Al on In's site with added H near the interface of amorphous Al2O3 on bixbyite In2O3(001), 1.1 Å into the bixbyite In2O3 from interface 1 | r2SCAN (remark: one site in one model; shallow levels aren't counted) | stable net charge for EF anywhere between Ev and Ec of bixbyite In2O3: 1 e